Formula, Space group, Case, Functional, Remark, Result
Cu3Al, #59, "random distribution of aluminum vacancies, 6.2 per 100 lattice sites, or 25% of the Al sites", GGA-PBEsol, -, "root-mean-square displacement of the atoms from their lattice sites 0.05 Å; largest principal strain against the perfect crystal at equal volume (in any cell, uncertain by up to 2 points) 0.5 %"
ZrO2, #29, substitutional Re impurity at the Zr site (Re(Zr)), HSE, -, "distance from the Re atom to its nearest neighbour, O (charge 0) 1.98 Å; displacement of the Re atom from the lattice site (charge 0) 0.29 Å; distance from the Re atom to its nearest neighbour, O (charge -1) 2.02 Å; displacement of the Re atom from the lattice site (charge -1) 0.43 Å; distance from the Re atom to its nearest neighbour, O (charge -3) 2.05 Å; displacement of the Re atom from the lattice site (charge -3) 0.72 Å"
bare Mo(110) versus amorphous SiO2 with 4.1 OH per nm², -, "initial uptake of bis(ethylbenzene)molybdenum after the inhibitor bis(dimethylamino)dimethylsilane (100 Pa; a layer with a one-molecule gap in each cell wherever it stays), precursor at 10 Pa", transition-state theory on r2SCAN+rVV10 (no better than guessing on published processes), "this method missed its lab check on sticking probabilities; first steps on ideal surfaces, not a film's selectivity; one patch of a glass that a learned potential made; the slab has a lower form; this approach missed its lab check on selectivity; uptake on Mo(110) may be too high; uptake on SiO2 is rough", log10 of the uptake rate on Mo(110) over that on SiO2 (150 °C) 26.4; log10 of the uptake rate on Mo(110) over that on SiO2 (250 °C) 22.5; log10 of the uptake rate on Mo(110) over that on SiO2 (350 °C) 19.9
SiCl(OH)2⁺ + Cl + 2e⁻ channel in electron ionization of gaseous SiCl2(OH)2, -, -, CCSD(T)//ωB97X-D3(BJ), not checked against measurements, thermochemical threshold energy at 0 K 12.06 eV
bare (100) face of TiN, -, "reaction Ru(chd)(CO)3 → Ru(chd)(CO)2* + CO* (Ru(chd)(CO)3 = tricarbonyl(1,3-cyclohexadiene)ruthenium) at a full inhibitor layer of acetic acid (bound by AcOH → C2H3O2* + ½ H2; 5.6 per nm²), 1.78 nm² cell, gas at 10 Pa", transition-state theory on optB88-vdW//r2SCAN+rVV10, "not checked against measurements; from a constrained structure, not a true saddle; with estimated vibrations", log10 of the reaction probability per collision (250 °C) -36.8
gas-phase dissociative ionization e⁻ + TeMe(SiH3) → TeMe + SiH3⁺ + 2 e⁻, -, -, r2SCAN-D4//ωB97X-D3(BJ), not checked against measurements, thermochemical threshold energy at 0 K 10.81 eV
gaseous Zn(NHMe), -, name: (methylamido)zinc, ωB97X-D3(BJ), -, Zn-N distance 1.872 Å
gaseous HfCp(NMe2)2, -, name: (cyclopentadienyl)bis(dimethylamido)hafnium, r2SCAN-D4//ωB97X-D3(BJ), not checked against measurements, vertical ionization energy 5.53 eV; adiabatic ionization energy 5.27 eV
otherwise H-covered 4H-SiC(0001) with bilayer steps, -, "reaction B(CH3)3(g) → B(CH3)2* + CH3* (dissociative adsorption) at two neighbouring atoms of a step's edge (bare C and bare C), 2.62 nm² cell", ωB97M-V//r2SCAN+rVV10, not checked against measurements, adsorption energy before reaction (negative if bound) -0.42 eV; reaction energy (from the separated reactants to the product) -2.97 eV
amorphous In-Ga-Zn oxide (In:Ga:Zn = 1:3:2), -, "O atom (bonded to 1 Ga and 2 Zn; 3.67 Å from the defect) at an O vacancy (charge +2; the missing O was bonded to 1 Ga and 2 Zn; nearest metals Zn at 2.4 Å, Zn at 2.6 Å, Ga at 2.8 Å, Ga at 3.4 Å and Ga at 3.4 Å)", r²SCAN, such values missed their lab check; a learned potential made the glass, quadrupole coupling C_Q of ¹⁷O 3.14 MHz; field-gradient asymmetry η 0.48
[Ru(C6H4O2)2(H2O)2]⁻(aq), -, "octahedral, doublet, ligand bound by 4 phenolic O; ligand, in any protonation state: catecholate", B3LYP-D4/C-PCM with no outer waters, -, highest harmonic wavenumber 3802 cm-1
CH2CHNH2 on a NiSi(010) surface terminated by both Ni and Si atoms (indexed with b < a < c), -, -, RPBE//rev-vdW-DF2, the same calculation in rev-vdW-DF2 missed its lab check on binding energies, harmonic free energy of adsorption at 10 Pa (200 °C) 0.14 eV; harmonic free energy of adsorption at 10 Pa (300 °C) 0.44 eV; harmonic free energy of adsorption at 10 Pa (400 °C) 0.74 eV
H at an interstitial site near the interface between (001)-oriented silicon and its SiO2 overlayer in model 3, -, "5.6 Å into the amorphous SiO2 from interface 1, bonded to 1 O at charge +1, bonded to 1 Si at charge -1", r²SCAN, one site in one model; a metastable level in HSE06; a lower state of another sort isn't counted; its depth differs with its charge; the same calculation in HSE06 missed its lab check, transition level above valence band of Si (0/-1) 0.05 eV
WC, #187, "random substitution of carbon by hydrogen, 5.9 per 100 lattice sites, or 12% of the C sites, atoms at rest, averaged over directions", r2SCAN + Kubo-Greenwood on PBEsol geometries, not checked against measurements; the extrapolation to zero broadening is over 20% unsure, residual resistivity 112 μΩ cm; residual resistivity per defect concentration 19 μΩ cm per % of sites
alpha-Al2O3, #167, "substitutional C impurity at the O site (C(O)), charge +1, spin 1/2, about C1 symmetry, nucleus: Al with 5 O at 1.87 to 2.02 Å and 1 C at 1.94 Å, 1.94 Å from the atom with the most spin", HSE, this charge is never the stable one; the isotropic part lacks core polarization, isotropic ²⁷Al hyperfine coupling a -35.6 MHz; axial ²⁷Al hyperfine coupling b (A∥ = a + 2b) 0.48 MHz
"c-CeO2(100) (fluorite, Fm-3m, free-standing slab, 7 cation layers)", -, bare, one-shot HSE06 on r2SCAN+rVV10 orbitals and geometries, not checked against measurements; one-shot gaps come out too wide in this compound; the k-mesh can miss a band edge, electron affinity (mean of both faces) 3.64 eV; calculated band gap (counting any surface states) 4.1 eV
O vacancy near where Al2O3 meets the (0001) face of 4H-SiC, -, "0.5 Å into the amorphous Al2O3 from interface 2, the C face, (000-1), of 4H-SiC against Al2O3, at a site bonded to 1 Al + 1 C", TASK, one site in one model; not converged with the cell's size; the same calculation in HSE06 missed its lab check, transition level above valence band of 4H-SiC (0/-2) 0.80 eV
"aminated monoclinic HfO2(001), with 3.8 bridging NH2 and 3.8 bridging OH per nm², after replacing 2.8 NH2 per nm² by F", -, 1.05 nm² cell, r2SCAN+rVV10, the starting surface has a lower form, mean Bader charge (added F bonded to 2 Hf) -0.77 e; mean F-Hf bond length (added F bonded to 2 Hf) 2.132 Å
bare (110) face of GaAs, -, "surface As atom (bonded to 3 Ga, and to In of the adsorbate; 0.2 Å below the adsorbate-free surface's top heavy atom) beside reacted InMe3 (split into C2H6In (on As) and CH3 (on Ga)), coverage 0.74 per nm²", PBEsol ΔSCF on r2SCAN+rVV10 geometries, "its lab check passed, but had no case like this; its calibration, in a metal, may not carry over; other products may be lower", "core-level As 3d5/2 binding energy (from the vacuum level of the adsorbate-free surface, calibrated to one measured line) 45.85 eV"
a Ge dangling bond (backed by two Si and one Ge) with added F near the interface of SiO2 on relaxed Si0.25Ge0.75(001), -, 0.9 Å into the Si0.25Ge0.75 from interface 1, HISS, "one site in one model; the site was built around H, so may be tight; a lower structure may be missing; not checked against measurements", binding energy (positive if bound) relative to a free F atom (charge 0 before and after) 4.94 eV; binding energy (positive if bound) relative to a free F atom (Fermi level at the VBM of Si0.25Ge0.75) 4.94 eV; binding energy (positive if bound) relative to a free F atom (Fermi level at mid-gap of Si0.25Ge0.75) 4.88 eV; binding energy (positive if bound) relative to a free F atom (Fermi level at the CBM of Si0.25Ge0.75) 4.33 eV
Au grain boundary diffusion along the Σ9 (221)[1-10] symmetric tilt boundary in fcc Cu, -, -, r²SCAN, this method missed its lab check, activation energy including any defect formation (along [11-4]) 1.10 eV
low-density non-crystalline InGaZnO4 (mass density 5.53 g/cm³), -, "O atom (bonded to 2 Ga and 1 Zn; 2.77 Å from the defect) at interstitial H (charge -1; as a hydroxyl; nearest metals Zn at 2.5 Å, Ga at 2.6 Å, In at 2.7 Å, Zn at 2.8 Å and Ga at 3.0 Å)", LAK on r2SCAN geometries, "such values missed their lab check; a learned potential made the glass; the structure isn't a minimum in HSE06; metals trap two of the electrons, and in HSE06 such forms are almost never as stable as charge +1; includes a lasting rearrangement of the glass", quadrupole coupling C_Q of ¹⁷O 4.68 MHz
"Ca–Mo pair (neutral atoms, isolated)", -, "lowest electronic state found, relative to the separate atoms", scalar-relativistic r2SCAN, not checked against measurements, interaction energy (1.2 Å apart) 50.26 eV; interaction energy (1.3 Å apart) 32.62 eV; interaction energy (1.4 Å apart) 20.75 eV; interaction energy (1.5 Å apart) 13.00 eV; interaction energy (1.6 Å apart) 8.059 eV; interaction energy (1.8 Å apart) 3.286 eV
(001) silicon with Al2O3 over an interlayer of SiO2, -, O atom (bonded to 1 Si at 1.65 Å and 2 Al at 1.84 to 1.94 Å; 0.7 Å into the amorphous SiO2 from the SiO2/Al2O3 interface nearest the channel's upper face) in a stack, PBEsol ΔSCF on HSE06 geometries, atoms' shifts narrowly missed their lab check; one small model of the interface, core-level O 1s binding-energy shift (relative to the mean line inside the amorphous SiO2 on the channel's upper face) 0.80 eV; initial-state part of the O 1s shift (relative to the mean line inside the amorphous SiO2 on the channel's upper face) 0.99 eV; final-state (screening) part of the O 1s shift (relative to the mean line inside the amorphous SiO2 on the channel's upper face) -0.19 eV
the reaction SiHBr3* → SiHBr2* + Br* on Si-terminated TaSi2(10-12), -, -, optB88-vdW//rev-vdW-DF2, "the same calculation in rev-vdW-DF2 missed its lab check; a lower path, on which other bonds change too, may exist", activation barrier from the adsorbed reactant 0.41 eV; energy of the transition state relative to the gas-phase reactant -0.20 eV
isolated slab with 8 metal-atom layers built from bulk ferroelectric Pca21 Hf0.5Zr0.5O2 in the (110) orientation, -, "polar axis c, Hf and Zr in alternate planes, with 3 H2O taken up on each face per 37 Å² cell", r2SCAN+rVV10, not checked against measurements, mean bond length of OH bound to 3 cations (at the surface) 2.27 Å; mean Bader charge of OH bound to 3 cations (at the surface) -0.69 e; mean bond length of H2O bound to 1 cation (at the surface) 2.24 Å; mean Bader charge of H2O bound to 1 cation (at the surface) -0.02 e
splitting of a free CH2FCHF2 molecule into neutral CH2FCF2 and H fragments, -, "parent molecule: 1,1,2-trifluoroethane", ωB97M-V//ωB97X-D3(BJ), not checked against measurements, bond dissociation energy at 0 K 4.28 eV
substitutional Rh on the Pd site in a freestanding pentagonal PdS2 monolayer, -, -, rev-vdW-DF2, -, most stable charge with Fermi level in mid gap 0.00 e
N at the asymmetric 35.4° grain boundary (1 -4 1)/(-11 -4 5) (Σ27) in L12 Al3Sc, -, "lowest arrangement found, 1.88 solute atoms per nm²", r²SCAN, not checked against measurements; the solute changed the boundary's structure; a lower structure may exist, segregation energy from its most stable site in bulk Al3Sc (negative if bound) (mean per solute atom) -1.35 eV
CH3CH* → CH3* + CH* on the Si-terminated HfSi(210) surface (b < c < a), -, -, RPBE//rev-vdW-DF2, not checked against measurements, reaction energy (each species adsorbed separately) 0.64 eV
Ag, #225, "freestanding (100) thin film (t = 1.85 nm), 9 atomic layers, 300 K, current along [011]", RPBE on rescaled r2SCAN geometries, not checked against measurements, ballistic conductance per width 20.2 G₀/nm; ballistic conductance per cross-sectional area 0.827 ×10¹⁵ S/m²; ratio to the bulk's ballistic conductance per area 0.954; ratio to the bulk's conductivity (at the same constant relaxation time) 0.881
Σ21 (4-21)[11-2] symmetric tilt grain boundary in diamond-cubic Si, -, -, r²SCAN, "from thin grains and few k-points, so it can be tenths of an eV off", highest occupied level relative to the bulk valence band maximum -0.08 eV; lowest empty level relative to the bulk conduction band minimum 0.19 eV